Formula & Space group & Theory & Remark & Result \\
\hline
Cd5Hg2Te7 & R3m & PET-OMat-S (machine-learned potential) & - & bulk modulus B 34 GPa \\
Nb2WVO8 & Cmmm & hybrid DFT (HSE06) & not the ground state; doubtful & volume 11 Å³/atom \\